Simulation summary

MgO (Fm-3m), Ga on Mg's site next to a vacancy of Mg, charge +1, spin 1, about C2v symmetry | DD-PBE0 on HSE06 geometries | spin population summed over all Ga atoms 0.00 electrons | spin population summed over all Mg atoms -0.02 electrons | spin population summed over all O atoms 2.02 electrons
wurtzite GaN (P63mc), Sc on Ga's site next to a vacancy of Ga, charge 0, spin 3/2, about Cs symmetry | PBEsol on HSE06 geometries | spin population summed over all Ga atoms 0.01 electrons | spin population summed over all N atoms 2.98 electrons | spin population summed over all Sc atoms 0.01 electrons
indium phosphide, point defect Ga$_{\mathrm{P}}$, charge 0, spin 1, about C3v symmetry | DD-PBE0 on HSE06 geometries (remark: the ground state is unsure) | spin population summed over all Ga atoms 0.59 electrons | spin population summed over all In atoms 0.63 electrons | spin population summed over all P atoms 0.79 electrons
HZO (No. 7), nearest-neighbor Ga$_{\mathrm{Hf}}$–W$_{\mathrm{Hf}}$ pair, polar orthorhombic phase, Hf and Zr in alternate (001) planes, charge -1, spin 1, about C1 symmetry | HSE06 | spin population summed over all Ga atoms 0.01 electrons | spin population summed over all Hf atoms 0.02 electrons | spin population summed over all O atoms 0.40 electrons | spin population summed over all W atoms 1.51 electrons | spin population summed over all Zr atoms 0.06 electrons
beta-Ga2O3 (C2/m), N on O's site next to interstitial Li, charge +1, spin 1/2, on the O site with 3 Ga at a mean 1.87 Å, about C1 symmetry | PBEsol on HSE06 geometries | spin population summed over all Ga atoms -0.01 electrons | spin population summed over all Li atoms 0.00 electrons | spin population summed over all N atoms 0.80 electrons | spin population summed over all O atoms 0.20 electrons
gallium phosphide, point defect Nb$_{\mathrm{Ga}}$, charge +1, spin 1/2, about D2d symmetry | DD-PBE0 on HSE06 geometries | spin population summed over all Ga atoms 0.13 electrons | spin population summed over all Nb atoms 0.78 electrons | spin population summed over all P atoms 0.09 electrons
InGaZnO4 (P2/m), Li on Zn's site next to Sn on Ga's site, Ga and Zn ordered in rows, charge +1, spin 1/2, about C1 symmetry | r2SCAN on HSE06 geometries | spin population summed over all Ga atoms -0.02 electrons | spin population summed over all In atoms -0.01 electrons | spin population summed over all Li atoms 0.00 electrons | spin population summed over all O atoms 0.99 electrons | spin population summed over all Sn atoms 0.00 electrons | spin population summed over all Zn atoms 0.04 electrons
rutile SnO2 (P42/mnm), Ga on Sn's site next to Ta on Sn's site, charge +1, spin 1/2, about Cs symmetry | DD-PBE0 on HSE06 geometries | spin population summed over all Ga atoms -0.01 electrons | spin population summed over all O atoms 1.02 electrons | spin population summed over all Sn atoms -0.01 electrons | spin population summed over all Ta atoms 0.00 electrons